Simulation summary

| Crystal | Symmetry | System | Method | Remark | Surface energy [J/m2] |
|---|---|---|---|---|---|
| Nb₄V₃Mn₁₁ | No. 164 | (11-22) surface | r2SCAN | - | 2.26 |
| CaMgRe₂O₆ | No. 26 | (021) surface | r2SCAN | may be polar | 1.53 |
| HfTi₆Mn₈Al | No. 221 | (110) surface | r2SCAN | - | 1.71 |
| diruthenium phosphide (Ru₂P) | No. 225 | (331) surface | r2SCAN | - | 1.90 |
| LiMnP | Pnma | (201) surface | r2SCAN | - | 0.68 |
| NaCaSb | No. 129 | (110) surface | r2SCAN | may be polar | 0.69 |
| Co₃O₂F₄ | No. 136 | (100) surface | r2SCAN | - | 0.98 |
| CsAuGeS₄ | No. 136 | (001) surface | r2SCAN | may be polar | 0.34 |
| cesium antimony bromide (Cs₃Sb₂Br₉) | No. 164 | (01-11) surface | r2SCAN+rVV10 | - | 0.18 |
| Al3VO7 | R3m | (01-11) surface | r2SCAN | may be polar | 1.41 |
| Cs6CdBr6Cl2 | Fm-3m | (110) surface | r2SCAN+rVV10 | perhaps lowered by a distortion | 0.24 |
| monoclinic germanium dioxide | - | (111) surface | r2SCAN | - | 1.36 |
| Co₂CuGa₄ | No. 123 | (201) surface | r2SCAN | - | 1.22 |
| CrRu3Al2 | P-3m1 | (10-12) surface | r2SCAN | - | 2.45 |
| CrSeI | No. 156 | (11-20) surface | r2SCAN+rVV10 | - | 0.68 |
| Fe₄CoB₃ | No. 140 | (102) surface | PBEsol | - | 2.94 |
| YFe₂B₂ | No. 139 | (103) surface | PBEsol | - | 2.33 |
| Fe6AlSi | P4/mmm | (001) surface | r2SCAN | - | 2.33 |
| YAlB₄ | No. 191 | (0001) surface | r2SCAN | - | 2.31 |
| MnFeSi₂ | No. 4 | (10-1) surface | r2SCAN | - | 1.93 |
| Nb2V4O9 | P-3c1 | (0001) surface | r2SCAN | - | 1.58 |
| LaFe5P3 | Cmcm | (113) surface | r2SCAN | - | 1.43 |
| Fe₆Ga₂B | No. 58 | (001) surface | r2SCAN | - | 1.89 |
| Cs₂SbICl₅ | No. 123 | (201) surface | r2SCAN | may be polar | 0.11 |
| CaMgGe₂O₆ | No. 15 | (22-1) surface | r2SCAN | - | 1.07 |
| Li₁₅Mn₄O(PO₄)₃P₄ | No. 3 | (001) surface | r2SCAN | perhaps lowered by a distortion | 1.30 |
| CaAuSb | No. 194 | (10-12) surface | r2SCAN+rVV10 | - | 0.73 |
| MnGa | Pmma | (011) surface | r2SCAN | - | 1.20 |
| CrWO₃ | No. 148 | (01-12) surface | r2SCAN+U | - | 1.55 |
| Ta₁₂W₁₂Os₅Au₃ | No. 204 | (111) surface | r2SCAN | - | 3.14 |
| MnFe₆ | No. 187 | (0001) surface | r2SCAN | - | 2.07 |
| V₁₂Cu₃Ga₄AlN₄ | No. 146 | (3-1-21) surface | r2SCAN | - | 2.60 |